Simulation summary

compound	symmetry	theory	bulk modulus [GPa]
CuO6Se2Zn	P21/c, #14	DFT (r2SCAN)	64